Q: What does r2SCAN+rVV10 give for a 6-atom Rh cluster on TiN(111), with a full layer of O in the places of the next N, and H on one O in three (lowest heaped or upright form) (remark: the program warned about an electronic state; an idealized termination)?
A: The minimum Rh–Rh distance within the cluster is 2.45 Å, the closest contact with a surface O atom is 2.08 Å, the total Bader charge of the cluster is 0.50 e, the Σm_Hirshfeld over the cluster atoms (spin only) is 8.5 μB and the adhesion energy relative to the free cluster frozen in its supported geometry (positive = bound) is 3.60 eV.